Compound	Space group	Case	Method	Result
Ni1 S1	No. 225	+1.5% uniaxial strain along [111]	PBE	net magnetization 0.00 Bohr magnetons per atom
Ca1 Ga1	No. 63	on the lattice of CaSi	rSCAN	electronic DOS in a window of about ±0.2 eV centered on the Fermi energy 0.642 states/eV per atom
L12 NbCo3	-	-3% biaxial strain in the (001) plane	AM05	cell volume per atom 11.2 Å^3/atom
Mo3 Se12 W1	-	nanosheet	PBEsol	formation energy per atom 0.02 eV per atom